formula  symmetry  system  theory  result
orthorhombic PbHfF8 (100) surface  Amm2, no. 38  -  HSE06, with the vacuum from r2SCAN+rVV10  ionization energy I from DFT-HSE06 12.86 eV; electron affinity (EA) from the HSE06 hybrid functional 9.20 eV
orthorhombic tungsten(VI) dioxydibromide (100) surface  Pmc2_1, no. 26  -  HSE06, with the vacuum from r2SCAN+rVV10  ionization energy I from DFT-HSE06 7.52 eV; depth of the HSE06 conduction band edge below the vacuum level at the most stable surface 5.51 eV
rhombohedral lead metagermanate (0001) surface  R-3, no. 148  against: CdTe  HSE06, as a correction to r2SCAN+rVV10  ionization energy I from DFT-HSE06 5.28 eV; electron affinity (EA) from the HSE06 hybrid functional 1.32 eV
tetragonal Ba3Sc2O5Cl2 (001) surface  I4/mmm, no. 139  -  HSE06, with the vacuum from r2SCAN+rVV10  ionization energy I from DFT-HSE06 6.42 eV; depth of the HSE06 conduction band edge below the vacuum level at the most stable surface 1.23 eV